First-principles data

Task: estimate the scalar-relativistic PBE0 result for a neutral Zn atom interacting with a neutral Kr atom in vacuum (lowest-energy electronic solution found, vs. two non-interacting atoms) (remark: not checked against measurements).
Answer: pair potential V(r) at r = 3.25 Å 0.091 eV and pair potential V(r) at r = 3.5 Å 0.037 eV

Task: estimate the scalar-relativistic Hartree-Fock result for a neutral Ga atom interacting with a neutral As atom in vacuum (lowest-energy electronic solution found, vs. two non-interacting atoms) (remark: not checked against measurements).
Answer: pair potential V(r) at r = 0.6 Å 902.5 eV, pair potential V(r) at r = 0.7 Å 532.6 eV, pair potential V(r) at r = 0.8 Å 301.1 eV, pair potential V(r) at r = 0.9 Å 174.3 eV, pair potential V(r) at r = 1 Å 105.5 eV and pair potential V(r) at r = 1.1 Å 66.37 eV

Task: estimate the scalar-relativistic MP2 result for a neutral Be atom interacting with a neutral Co atom in vacuum (lowest-energy electronic solution found, vs. two non-interacting atoms) (remark: not checked against measurements; less sure, as one determinant describes the pair poorly; far from CCSD(T), as second order isn't enough).
Answer: pair potential V(r) at r = 1.6 Å -0.829 eV

Task: estimate the scalar-relativistic LDA result for a neutral S atom interacting with a neutral Ir atom in vacuum (lowest-energy electronic solution found, vs. two non-interacting atoms) (remark: not checked against measurements; lacks spin-orbit coupling, which matters here).
Answer: pair potential V(r) at r = 1 Å 120.7 eV, pair potential V(r) at r = 1.1 Å 72.37 eV, pair potential V(r) at r = 1.2 Å 41.92 eV, pair potential V(r) at r = 1.3 Å 22.92 eV, pair potential V(r) at r = 1.4 Å 10.94 eV and pair potential V(r) at r = 1.5 Å 3.412 eV

Task: estimate the scalar-relativistic CCSD(T) result for a neutral Al atom interacting with a neutral Sr atom in vacuum (lowest-energy electronic solution found, vs. two non-interacting atoms) (remark: not checked against measurements).
Answer: pair potential V(r) at r = 0.6 Å 583.2 eV, pair potential V(r) at r = 0.7 Å 350.0 eV, pair potential V(r) at r = 0.8 Å 226.6 eV, pair potential V(r) at r = 0.9 Å 155.2 eV, pair potential V(r) at r = 1 Å 109.3 eV and pair potential V(r) at r = 1.1 Å 76.90 eV

Task: estimate the scalar-relativistic MP2 result for a neutral Y atom interacting with a neutral Tc atom in vacuum (lowest-energy electronic solution found, vs. two non-interacting atoms) (remark: not checked against measurements; less sure, as one determinant describes the pair poorly; far from CCSD(T), as second order isn't enough).
Answer: pair potential V(r) at r = 1.8 Å -3.186 eV

Q: What does scalar-relativistic LDA give for a neutral N atom interacting with a neutral Rh atom in vacuum (lowest-energy electronic solution found, vs. two non-interacting atoms) (remark: not checked against measurements)?
A: The pair potential V(r) at r = 0.15 Å is 10317.9 eV, the pair potential V(r) at r = 0.2 Å is 6055.9 eV, the pair potential V(r) at r = 0.25 Å is 3795.3 eV, the pair potential V(r) at r = 0.3 Å is 2475.2 eV, the pair potential V(r) at r = 0.35 Å is 1679.0 eV and the pair potential V(r) at r = 0.4 Å is 1182.5 eV.

Q: What does scalar-relativistic MP2 give for an isolated pair of neutral Ga and Y atoms (lowest electronic state found, relative to the separate atoms) (remark: not checked against measurements)?
A: The pair potential V(r) at r = 0.4 Å is 3661.3 eV, the pair potential V(r) at r = 0.45 Å is 2606.9 eV, the pair potential V(r) at r = 0.5 Å is 1914.6 eV, the pair potential V(r) at r = 0.6 Å is 1065.7 eV, the pair potential V(r) at r = 0.7 Å is 586.9 eV and the pair potential V(r) at r = 0.8 Å is 345.2 eV.

Task: estimate the scalar-relativistic PBE0 result for a neutral Lu atom interacting with a neutral Tl atom in vacuum (lowest-energy electronic solution found, vs. two non-interacting atoms) (remark: not checked against measurements).
Answer: pair potential V(r) at r = 0.45 Å 7617.4 eV, pair potential V(r) at r = 0.5 Å 5354.0 eV, pair potential V(r) at r = 0.6 Å 2722.8 eV, pair potential V(r) at r = 0.7 Å 1499.6 eV, pair potential V(r) at r = 0.8 Å 864.4 eV and pair potential V(r) at r = 0.9 Å 516.1 eV

Q: What does scalar-relativistic LDA give for a neutral Na atom interacting with a neutral K atom in vacuum (lowest-energy electronic solution found, vs. two non-interacting atoms) (remark: not checked against measurements)?
A: The pair potential V(r) at r = 0.9 Å is 82.92 eV, the pair potential V(r) at r = 1 Å is 58.74 eV, the pair potential V(r) at r = 1.1 Å is 41.61 eV, the pair potential V(r) at r = 1.2 Å is 28.95 eV, the pair potential V(r) at r = 1.3 Å is 19.83 eV and the pair potential V(r) at r = 1.4 Å is 13.47 eV.

Task: estimate the scalar-relativistic PBE0 result for a neutral Ni atom interacting with a neutral Te atom in vacuum (lowest-energy electronic solution found, vs. two non-interacting atoms) (remark: not checked against measurements).
Answer: pair potential V(r) at r = 2.2 Å -2.528 eV

Q: What does scalar-relativistic PBE0 give for a neutral K atom interacting with a neutral Hf atom in vacuum (lowest-energy electronic solution found, vs. two non-interacting atoms) (remark: not checked against measurements)?
A: The pair potential V(r) at r = 0.3 Å is 7891.7 eV, the pair potential V(r) at r = 0.35 Å is 5260.4 eV, the pair potential V(r) at r = 0.4 Å is 3623.6 eV, the pair potential V(r) at r = 0.45 Å is 2536.0 eV, the pair potential V(r) at r = 0.5 Å is 1810.6 eV and the pair potential V(r) at r = 0.6 Å is 991.8 eV.

Q: What does scalar-relativistic r2SCAN give for a neutral O atom interacting with a neutral Na atom in vacuum (lowest-energy electronic solution found, vs. two non-interacting atoms) (remark: not checked against measurements)?
A: The pair potential V(r) at r = 0.07 Å is 11402.8 eV, the pair potential V(r) at r = 0.1 Å is 6768.4 eV, the pair potential V(r) at r = 0.125 Å is 4747.0 eV, the pair potential V(r) at r = 0.15 Å is 3497.9 eV, the pair potential V(r) at r = 0.2 Å is 2115.2 eV and the pair potential V(r) at r = 0.25 Å is 1388.4 eV.

Q: What does scalar-relativistic CCSD(T) give for a neutral La atom interacting with a neutral Hg atom in vacuum (lowest-energy electronic solution found, vs. two non-interacting atoms) (remark: not checked against measurements)?
A: The pair potential V(r) at r = 1 Å is 364.0 eV, the pair potential V(r) at r = 1.1 Å is 231.8 eV, the pair potential V(r) at r = 1.2 Å is 150.5 eV, the pair potential V(r) at r = 1.3 Å is 99.76 eV, the pair potential V(r) at r = 1.4 Å is 67.32 eV and the pair potential V(r) at r = 1.5 Å is 46.10 eV.

Q: What does scalar-relativistic LDA give for an isolated pair of neutral He and Ti atoms (lowest electronic state found, relative to the separate atoms) (remark: not checked against measurements)?
A: The pair potential V(r) at r = 0.6 Å is 75.07 eV, the pair potential V(r) at r = 0.7 Å is 46.91 eV, the pair potential V(r) at r = 0.8 Å is 30.23 eV, the pair potential V(r) at r = 0.9 Å is 19.50 eV, the pair potential V(r) at r = 1 Å is 12.40 eV and the pair potential V(r) at r = 1.1 Å is 7.728 eV.

Task: estimate the scalar-relativistic Hartree-Fock result for a neutral Pd atom interacting with a neutral Te atom in vacuum (lowest-energy electronic solution found, vs. two non-interacting atoms) (remark: not checked against measurements).
Answer: pair potential V(r) at r = 0.35 Å 9020.1 eV, pair potential V(r) at r = 0.4 Å 6242.7 eV, pair potential V(r) at r = 0.45 Å 4524.9 eV, pair potential V(r) at r = 0.5 Å 3373.7 eV, pair potential V(r) at r = 0.6 Å 1925.9 eV and pair potential V(r) at r = 0.7 Å 1113.4 eV

Q: What does scalar-relativistic LDA give for a neutral F atom interacting with a neutral Se atom in vacuum (lowest-energy electronic solution found, vs. two non-interacting atoms) (remark: not checked against measurements)?
A: The pair potential V(r) at r = 1 Å is 36.82 eV, the pair potential V(r) at r = 1.1 Å is 18.39 eV, the pair potential V(r) at r = 1.2 Å is 7.746 eV, the pair potential V(r) at r = 1.3 Å is 1.646 eV, the pair potential V(r) at r = 1.4 Å is -1.782 eV and the pair potential V(r) at r = 1.5 Å is -3.624 eV.

Q: What does scalar-relativistic r2SCAN give for a neutral Ga atom interacting with a neutral Pt atom in vacuum (lowest-energy electronic solution found, vs. two non-interacting atoms) (remark: not checked against measurements; lacks spin-orbit coupling, which matters here)?
A: The pair potential V(r) at r = 1 Å is 184.3 eV, the pair potential V(r) at r = 1.1 Å is 115.6 eV, the pair potential V(r) at r = 1.2 Å is 71.32 eV, the pair potential V(r) at r = 1.3 Å is 43.32 eV, the pair potential V(r) at r = 1.4 Å is 25.49 eV and the pair potential V(r) at r = 1.5 Å is 14.09 eV.

Q: What does scalar-relativistic r2SCAN give for a neutral Ag atom interacting with a neutral Lu atom in vacuum (lowest-energy electronic solution found, vs. two non-interacting atoms) (remark: not checked against measurements)?
A: The pair potential V(r) at r = 0.4 Å is 7524.9 eV, the pair potential V(r) at r = 0.45 Å is 5215.0 eV, the pair potential V(r) at r = 0.5 Å is 3659.5 eV, the pair potential V(r) at r = 0.6 Å is 1946.9 eV, the pair potential V(r) at r = 0.7 Å is 1105.7 eV and the pair potential V(r) at r = 0.8 Å is 642.2 eV.

Task: estimate the scalar-relativistic ωB97M-V result for an isolated pair of neutral S and Sb atoms (lowest electronic state found, relative to the separate atoms) (remark: not checked against measurements).
Answer: pair potential V(r) at r = 0.6 Å 887.1 eV, pair potential V(r) at r = 0.7 Å 531.7 eV, pair potential V(r) at r = 0.8 Å 323.7 eV, pair potential V(r) at r = 0.9 Å 205.0 eV, pair potential V(r) at r = 1 Å 134.6 eV and pair potential V(r) at r = 1.1 Å 90.28 eV

Q: What does scalar-relativistic Hartree-Fock give for a neutral B atom interacting with a neutral W atom in vacuum (lowest-energy electronic solution found, vs. two non-interacting atoms) (remark: not checked against measurements; lacks spin-orbit coupling, which matters here)?
A: The pair potential V(r) at r = 0.7 Å is 192.0 eV, the pair potential V(r) at r = 0.8 Å is 114.1 eV, the pair potential V(r) at r = 0.9 Å is 68.88 eV, the pair potential V(r) at r = 1 Å is 42.52 eV, the pair potential V(r) at r = 1.1 Å is 26.35 eV and the pair potential V(r) at r = 1.2 Å is 16.54 eV.

Q: What does scalar-relativistic Hartree-Fock give for a neutral Ni atom interacting with a neutral Cu atom in vacuum (lowest-energy electronic solution found, vs. two non-interacting atoms) (remark: not checked against measurements)?
A: The pair potential V(r) at r = 2 Å is 1.356 eV.

Task: estimate the scalar-relativistic MP2 result for a neutral Cr atom interacting with a neutral Ni atom in vacuum (lowest-energy electronic solution found, vs. two non-interacting atoms) (remark: not checked against measurements; less sure, as one determinant describes the pair poorly; far from CCSD(T), as second order isn't enough).
Answer: pair potential V(r) at r = 1.3 Å 9.904 eV

Q: What does scalar-relativistic r2SCAN give for a neutral Y atom interacting with a neutral Ru atom in vacuum (lowest-energy electronic solution found, vs. two non-interacting atoms) (remark: not checked against measurements)?
A: The pair potential V(r) at r = 0.7 Å is 839.6 eV, the pair potential V(r) at r = 0.8 Å is 509.7 eV, the pair potential V(r) at r = 0.9 Å is 305.0 eV, the pair potential V(r) at r = 1 Å is 181.7 eV, the pair potential V(r) at r = 1.1 Å is 108.4 eV and the pair potential V(r) at r = 1.2 Å is 64.13 eV.